Calculated properties

- LiSrP in P-6m2, Bi-on-Sr substitution, 1 in 8: r²SCAN+rVV10 substitution energy 2.8 eV
- In3Ga3As2Sb4 in P3m1, Cd substituting for In (site 1 of 3), 1 in 9: MS1 (remark: doubtful: it includes the strain energy of another functional's geometry) substitution energy 0.3 eV